crystal, space group, method, result
La3SnTe2, Immm, r2SCAN, plasma energy 3.2 eV; root mean square Fermi speed 0.60 ×10⁶ m/s; coupling weighted logarithmic mean phonon energy 12 meV; coupling weighted root mean square phonon energy 13 meV; lambda times mean square phonon energy 35 meV²; phonon energy below which half of lambda lies 14 meV
LaYPd4Sn2, P-6m2, PBEsol + SOC, plasma energy 4.7 eV; root mean square Fermi speed 0.56 ×10⁶ m/s; states of both spins at Fermi level 0.55 per eV per atom; electron phonon coupling lambda 0.41; transport electron phonon coupling 0.42; phonon energy below which half of the transport coupling lies 10 meV